Computed values

Q: What does r²SCAN give for Ag8In4Ga [#25]?
A: The ΔEf is 0.0 eV atom⁻¹.

Q: What does r²SCAN give for K2SnCl2F4 [#139]?
A: The ΔEf is -2.6 eV atom⁻¹.

Task: estimate the r²SCAN result for La2Au3Sb [#69].
Answer: ΔEf -1.0 eV atom⁻¹

Task: estimate the r²SCAN result for Ca3Cu2Zn3 [#63].
Answer: ΔEf -0.2 eV atom⁻¹

Task: estimate the r2SCAN+rVV10 result for Rb3AlSe3 [#12].
Answer: ΔEf -1.4 eV atom⁻¹

Task: estimate the r²SCAN result for Na2NbS3 [P-1].
Answer: ΔEf -1.3 eV atom⁻¹

Task: estimate the r²SCAN result for Ra3Ni2H12 [P-3m1].
Answer: ΔEf -0.3 eV atom⁻¹

Q: What does r²SCAN give for NiZn2Al [P63/mmc]?
A: The ΔEf is -0.3 eV atom⁻¹.